We ran PBE on the (11-20) surface of rhombohedral LaGaO3 in R-3c (5.6 Å film) and found that its mean distance to the nearest neighbour is 2.020 Å, its distance between the film's outermost nuclei is 4.708 Å and its shortest distance between two atoms is 1.878 Å.
When a (001)-oriented film of AlAs (thickness ~8 Å, In replacing the outermost Al atoms) is calculated with PBE, the mean distance to the nearest neighbour is 2.652 Å, the height between the outermost atoms is 5.599 Å and the distance from a replaced site to the nearest atom of the rest of the film is 2.652 Å.